Simulation summary

At the r²SCAN+D3 level, orthorhombic RbCuZrSe3 [Cmcm] shows a volume of 25 Å³/atom.